Task: estimate the HSE06 ΔSCF on r2SCAN+rVV10 geometries result for a Si atom (bonded to 2 Cl, and to O of the surface) of intact adsorbed SiCl2 on OH-terminated α-quartz SiO$_2$(0001) with 9.7 OH nm⁻² as geminal silanols (coverage 0.70 per nm²) (remark: not checked against measurements).
Answer: XPS chemical shift of Si 2p3/2 vs. Si bonded to 2 Cl in SiCl$_2$(g) -1.61 eV

Task: estimate the r2SCAN-D4//rev-vdW-DF2 result for solid Fe(C13H9)(C5H5) (C13H9 has SMILES c1ccc2c(c1)cc1cccc[c-]12) (molecular crystal, space group Cmc21, 2 formula units per primitive cell) (remark: the same calculation in rev-vdW-DF2 missed its lab check on differences between like compounds).
Answer: static energy of sublimation ΔE$_{sub}$, phonons and molecular vibrations excluded 103.4 kJ mol⁻¹, molar sublimation enthalpy Δ_subH_m(298 K) 97.6 kJ mol⁻¹ and D4 term of the sublimation energy excluding zero-point and thermal effects 67.8 kJ mol⁻¹

Q: What does PBEsol ΔSCF on r2SCAN+rVV10 geometries give for an N atom (in H3N2; bonded to H and N, and to Zn of the surface) of the adsorbed product of the step N2H4 → NHNH2* + H* (N2H4 dissociates at a bond to H) on adsorbate-free wurtzite-type ZnO(10$\bar{1}$0) (coverage 0.75 per nm²) (remark: not checked against measurements; the product may have lower forms)?
A: The N 1s binding energy shift relative to N bonded to 2 H and N in gas-phase N$_2$H$_4$ is -2.49 eV.

Task: estimate the HSE06 hybrid DFT result for Zr replacing Hf adjacent to an O interstitial in monoclinic hafnium(IV) oxide (charge +1, spin 1/2, about C1 symmetry, nucleus: Zr with 8 O at 2.10 to 2.29 Å, part of the defect, 2.18 Å from the atom with the most spin) (remark: this charge is never the stable one; the sign means little, as η is near 1).
Answer: ⁹¹Zr nuclear quadrupole coupling constant (NQCC) 33.0 MHz and η$_Q$ 0.94

Q: What does HSE06 on r2SCAN geometries give for an In atom (bonded to 5 O; 2.60 Å from the defect) at interstitial H (charge +1; as a hydroxyl; nearest metals In at 2.6 Å, Zn at 2.6 Å, In at 2.6 Å, In at 2.7 Å and In at 3.2 Å) in a-InZnO (In:Zn = 1:1) (remark: such values missed their lab check, which had only other elements; a learned potential made the glass)?
A: The ¹¹⁵In quadrupolar coupling constant C_Q is -374 MHz.

Task: estimate the r2SCAN meta-GGA result for an O atom (bonded to 3 Ga; 3.19 Å from the defect) at an O vacancy (charge +2; the missing O was bonded to 3 Ga; nearest metals Ga at 1.9 Å, Ga at 2.6 Å, Ga at 2.8 Å, Ga at 3.0 Å and Ga at 3.0 Å) in amorphous Ga-Zn oxide (Ga:Zn = 5:1) (remark: such values missed their lab check; a learned potential made the glass; includes a lasting rearrangement of the glass).
Answer: oxygen-17 quadrupolar coupling C_Q 5.03 MHz and asymmetry parameter η of the electric field gradient tensor 0.56

Q: What does RPBE ΔSCF on r2SCAN+rVV10 geometries give for a surface Ta atom (bonded to 10 Ta, and to Ta of the adsorbate; 0.3 Å below the adsorbate-free surface's top heavy atom) beside the adsorbed product of the step TaCl5 → TaCl4* + Cl* on bare Ta(110) surface (coverage 0.81 per nm²) (remark: its lab check passed, but had no case like this; the product may have lower forms)?
A: The Ta 4f7/2 core-level binding energy (CLBE, Fermi-level reference, aligned to one measured peak) is 21.34 eV and the Ta 4f7/2 binding energy shift relative to the substrate peak is -0.22 eV.

Q: What does BEEF-vdW on rescaled rev-vdW-DF2 geometries give for one niobium atom incorporated in delta-phase Ni$_2$Si at the silicon lattice site 0.6 Å below the (100) surface terminated by nickel (axes b < a < c) (remark: the same calculation in rev-vdW-DF2 missed its lab check on pure metals; reference state: metastable, as a structure with a displaced host atom lies lower)?
A: The segregation energy E$_{seg}$ with respect to the same type of site at a depth of 3.5 Å (negative if this site is favoured) is -0.07 eV.

Q: What does PBEsol on r2SCAN geometries give for Y_i in amorphous Ta$_{50}$C$_{25}$N$_{25}$ (relaxed from the largest voids, mean over sites) (remark: the same calculation in r2SCAN missed its lab check; a learned potential made the glass; single hops understate the barrier to diffusion)?
A: The lowest hopping barrier (single jump) is 2.50 eV and the E$_{sol}$ at the saddle point of the easiest hop, referenced to bulk Y is 1.99 eV.

Task: estimate the LC-ωPBE-D3(BJ)/SMD//B3LYP-D4 result for the Si(NH$_2$)(OH)$_2$-NH$_2$ + 2 HF reaction in water (Si–N cleavage, silicon nitride cluster model) (3 further explicit waters, etchant at 1 mol/L, its parts already together, associative path) (remark: this method missed its lab check).
Answer: G$_{rel}$ of the reactant complex (RC) at 25 °C, with the infinitely separated reactants set to zero -12.5 kJ mol⁻¹, first transition-state free energy referenced to the reactants at infinite separation (silicon–fluorine bond formation, 25 °C) 2.7 kJ mol⁻¹, Gibbs free energy of the first intermediate (adduct) relative to the separated reactants at 25 °C -47.7 kJ mol⁻¹, ΔG(TS2, 2 H transfers) vs. separated reactants at 25 °C -42.0 kJ mol⁻¹, second-intermediate free energy referenced to the free reactants (adduct, 25 °C) -83.1 kJ mol⁻¹ and G(TS3, Si-F forming) − G(separated reactants) at 25 °C -42.6 kJ mol⁻¹

Task: estimate the HISS result for a native O atom near the a-Al$_2$O$_3$/ZnO(11$\bar{2}$0) interface (5.3 Å into the amorphous Al2O3 from interface 2, total charge +1, reaction: among the atoms of O-H, a step that breaks O-Al, Al-O, Al-O, Al-O and O-H and forms O-H, Al-O, Al-O, Al-O, Al-O and Al-O) (remark: one path at one site in one model; a more direct path may be much lower; HSE06 and r2SCAN have different tops; not checked against measurements).
Answer: forward reaction barrier 1.48 eV and reverse barrier 0.14 eV

Task: estimate the PBE0-D3(BJ)//ωB97X-D3(BJ) result for the gas-phase protolysis RhF6 + CH3CH2OH → Rh(CH3CH2O)F5 + HF (remark: the same calculation in ωB97M-V missed its lab check on transition metals' reaction enthalpies; spin-contaminated; a ground state's spin is unsure; a species has a lower, rearranged form).
Answer: Δ$_r$H(298 K) -122.4 kJ mol⁻¹

Q: What does r2SCAN+rVV10 give for planar-constrained hexagonal h-AlN with 8.33% of the cations replaced by Zn and 8.33% by Zr (clamped to the wurtzite phase's (0001) plane at -3% biaxial strain, one quasi-random Al40Zn4Zr4N48 cell)?
A: The cell volume per cation is 19.61 Å³, the ratio of the c to the a lattice parameter is 1.566 and the mean in-plane stress (tensile positive) is -46.8 GPa.

Q: What does r2SCAN on HSE06 geometries give for Os on Zr's site in monoclinic ZrO2 (P21/c) (charge -3, spin 1/2, about C1 symmetry, nucleus: Zr with 7 O at 2.10 to 2.25 Å, 2.9 Å from the atom with the most spin) (remark: hardly checked against measurements for such a metal; this charge is never the stable one; the isotropic part lacks core polarization; in a test radical the isotropic part was over 25% off the all-electron value)?
A: The anisotropic component (A∥ − A$_{iso}$)/2 of the ⁹¹Zr hyperfine tensor is 1.15 MHz.

Q: What does PBE0-D3(BJ)//ωB97X-D3(BJ) give for the gas-phase oxidative addition Ru(cod)(CO)$_2$ + SiH$_2$Cl$_2$ → RuH(SiHCl$_2$)(cod)(CO)$_2$ (cod: 1,5-cyclooctadiene) (remark: the same calculation in ωB97M-V missed its lab check on transition metals' reaction enthalpies)?
A: The Δ$_r$H(298 K) is -155.4 kJ mol⁻¹.

Q: What does LAK on r2SCAN geometries give for the 48 Zn atoms in amorphous In-Zn oxide (In:Zn = 1:2) (defect-free, quenched sample 4) (remark: such values missed their lab check; a learned potential made the glass)?
A: The mean absolute ⁶⁷Zn quadrupolar coupling constant C_Q over all sites is 20.8 MHz, the mean abs(C_Q) of ⁶⁷Zn (38 sites, Zn–O CN = 4) is 19.6 MHz and the mean abs(C_Q) of ⁶⁷Zn (8 sites, Zn–O CN = 5) is 19.3 MHz.

Task: estimate the optB88-vdW//rev-vdW-DF2 result for Pt(CO) on Si-terminated PtSi(011) (cell axes b < a < c) pre-covered with 5.1 Cl/nm² (1.58 nm² cell) (remark: the same calculation in rev-vdW-DF2 missed its lab check on clean surfaces; the surface itself rearranges).
Answer: formation energy taking Pt(s), CH$_4$(g), H$_2$O(g) and H$_2$(g) as the reference states 1.71 eV and adsorption energy relative to that on the clean surface (positive = destabilized) 0.59 eV

Task: estimate the r2SCAN meta-GGA result for an O atom (bonded to 3 Ga; 3.60 Å from the defect) at an O vacancy (charge +2; the missing O was bonded to 1 In and 2 Ga; nearest metals In at 2.3 Å, Ga at 2.5 Å, Ga at 2.9 Å, Ga at 3.1 Å and Ga at 3.3 Å) in a-InGaO (In:Ga = 1:5) (remark: not checked against measurements; a learned potential made the glass; includes a lasting rearrangement of the glass; without the cell's charged background, about 0.2 eV higher per unit of positive charge; with the core hole its sign may differ).
Answer: O 1s binding energy shift without final-state effects, relative to the O average in the defect-free film 0.29 eV and defect-induced initial-state shift in the O 1s binding energy of the same atom -0.02 eV

Q: What does LAK on r2SCAN geometries give for an O atom (bonded to 4 In at 2.15 to 2.25 Å) in a-InGaZnO (In:Ga:Zn = 4:1:1) (defect-free, quenched sample 7) (remark: such values missed their lab check; a learned potential made the glass)?
A: The oxygen-17 quadrupolar coupling C_Q is 2.60 MHz.

Task: estimate the optB88-vdW//rev-vdW-DF2 result for the reaction CNH* → CN* + H* on Al-terminated D023-ZrAl$_3$(110) (remark: not checked against measurements).
Answer: ΔE$_{rxn}$ (species adsorbed separately) -0.37 eV

Task: estimate the DFT (PBEsol) result for N diffusion along the coincidence interface of Cu(111) with Ta-terminated trigonal Ta2N(0001) (matched at 13:9 surface cells, rotated by 13.9°, Ta2N strained by -1.2% and -1.2%) (remark: the same calculation in r2SCAN missed its lab check; an idealized interface; some host atoms leave their sites in the lowest form; may depend on the cell's width).
Answer: E$_a$ along [$\bar{1}$01], with any defect formation energy included 1.25 eV, E$_a$ along [1$\bar{2}$1], with any defect formation energy included 1.25 eV, activation energy in the easiest direction minus the bulk value 0.17 eV and effective boundary activation energy with segregation, Q$_{gb}$ + E$_{seg}$, minus the bulk activation energy (lowest-Q direction) -2.40 eV

Task: estimate the r2SCAN+rVV10 result for CF$_4$ adsorption on Ge(100)-2×1 with a single Cl on each atom of every dimer (coverage 0.78 per nm², intact).
Answer: net QTAIM charge of the adsorbate -0.01 e and vacuum level shift ΔE$_{vac}$ due to adsorption -0.01 eV

Q: What does HSE06 on r2SCAN geometries give for an O atom (bonded to 1 In, 2 Ga and 1 Zn; 2.61 Å from the defect) at an O vacancy with one H 2.3 Å away (charge -1; as H on metal; the missing O was bonded to 2 In and 2 Zn; the metals nearest to the vacant site are Zn at 1.6 Å, In at 1.8 Å, Zn at 1.9 Å, In at 2.3 Å and Ga at 3.4 Å) in InGaZnO$_4$ quenched into the amorphous state at 270 K ps⁻¹ (remark: such values missed their lab check; a learned potential made the glass; it may ionize in a larger cell; metals trap two of the electrons, and in HSE06 such forms are almost never as stable as charge +1; the sign means little, as η is near 1)?
A: The oxygen-17 quadrupolar coupling C_Q is -2.24 MHz.

Task: estimate the DD-PBE0 on r2SCAN geometries result for Ni_i in amorphous LaAlO$_3$ (charge +2, mean over cells) (remark: not checked against measurements; a learned potential made the glass; a lower path may be missing; an electronic state is unsure).
Answer: energy barrier to migrate 10 Å from the most stable site 2.59 eV

Q: What does LAK on r2SCAN geometries give for an O atom (bonded to 4 In at 2.13 to 2.35 Å) in a-InGaZnO (In:Ga:Zn = 3:2:1) (defect-free, quenched sample 4) (remark: such values missed their lab check; a learned potential made the glass)?
A: The oxygen-17 quadrupolar coupling C_Q is -1.55 MHz.

Q: What does r2SCAN molecular dynamics give for a recoiling N atom in Si3N4 (β-Si3N4 structure, on a threefold axis, bonded to 3 Si, 182-atom cell at 0 K, kicked about 3° off the line of one of its bonds, towards that neighbour, 3° from pointing at a bonded neighbour, 87° from the c axis, on a line that passes 0.1 Å from the Si atom 1.7 Å ahead, one trajectory after a recoil of 51.4 eV) (remark: may depend on what counts as a vacant site)?
A: The number of N lattice sites left unoccupied is 0.00 and the number of Si lattice sites left unoccupied is 0.00.

Task: estimate the r2SCAN meta-GGA result for an O atom (neighbours Zn at 1.92 Å (which has 3 O), In at 2.06 Å (6 O), In at 2.09 Å (4 O); 2.63 Å from the defect) at an O vacancy (charge +2; the missing O was bonded to 3 In; nearest metals In at 2.4 Å, In at 2.5 Å, Zn at 2.8 Å, In at 3.2 Å and In at 3.4 Å) in a-InZnO (In:Zn = 2:1) (remark: not checked against measurements; a learned potential made the glass; without the cell's charged background, about 0.2 eV higher per unit of positive charge; with the core hole its sign may differ).
Answer: O 1s binding energy shift without final-state effects, relative to the O average in the defect-free film 0.39 eV and defect-induced initial-state shift in the O 1s binding energy of the same atom 0.43 eV

Q: What does rev-vdW-DF2 give for dissociation of adsorbed H$_2$O$_2$ into 2 adsorbed OH on Mo(110) at a Cl precoverage of 8.9 nm⁻² (1.12 nm² cell) (remark: this method missed its lab check on clean surfaces' barriers; the layer rearranges into a higher form than its reference, and a lower one may exist; the barrier may be too high, as the path starts above the reactants' lowest state; the saddle is mainly another motion than the bond's breaking)?
A: The reverse activation barrier from the separately adsorbed products is 5.51 eV.

Q: What does PBEsol on r2SCAN geometries give for Re in an interstitial position in MoSi$_2$ (moly disilicide) (I4/mmm) (remark: not checked against measurements; may not be converged with the cell's size; it pushes an atom of Mo off its site)?
A: The dissolution energy of Re, referenced to bulk Re is 7.61 eV.

Q: What does HSE06 ΔSCF on r2SCAN geometries give for an In atom (with a share of the trapped electrons; neighbours O at 2.12, 2.13, 2.15 and 2.16 Å; nearest metal In at 2.84 Å; 2.08 Å from the defect) at an O vacancy (charge 0; the missing O was bonded to 3 In; nearest metals In at 1.4 Å, In at 2.1 Å, In at 2.2 Å, Ga at 3.1 Å and Zn at 3.3 Å) in amorphous In-Ga-Zn oxide (In:Ga:Zn = 2:3:1) (remark: not checked against measurements; a learned potential made the glass)?
A: The In 3d BE shift vs. mean In BE of the defect-free film is -0.24 eV.

Task: estimate the LDA on r2SCAN+rVV10 geometries result for a shorted capacitor of polar (Pca21) ZrO2 (001) between Zr-ended ZrN(111) electrodes (8 cation planes thick, rock-salt ZrN strained to fit the film, abrupt single-domain model, polarization counted from cubic fluorite) (remark: not checked against measurements; the electrode is strained by up to 6.2%; a band edge is near the Fermi level in r2SCAN+rVV10, so carriers may spill into the film).
Answer: out-of-plane electric field in the film (negative when opposite to the polarization) -2.7 MV/cm

Task: estimate the DD-RSH-CAM result for Li replacing Zr in HfZrO$_4$ (hafnium zirconate) (P2$_1$) (an ordered alloy).
Answer: maximum stable charge state, q$_{max}$ 2 e and lower limit of the stable charge states -3 e